Calculated properties

[r2SCAN on PBEsol geometries] VSi2 (P6222), randomly placed Si vacancies, 5.8 per 100 lattice sites, or 9% of the Si sites: density of states at the Fermi level = 0.48 states/(eV atom)
[HSE06] alpha-aluminum oxide, point defect Moᵢ (remark: a lower state may be missing; less sure for a partly filled d or f shell; the host's gap may be too narrow; the guest may have taken a host atom's site; this method missed its lab check): transition level above valence band (+5/+4) = 0.99 eV, transition level below conduction band (+5/+4) = 7.12 eV, transition level above valence band (+4/+3) = 2.27 eV, transition level below conduction band (+4/+3) = 5.84 eV, transition level above valence band (+3/+2) = 4.38 eV, transition level below conduction band (+3/+2) = 3.73 eV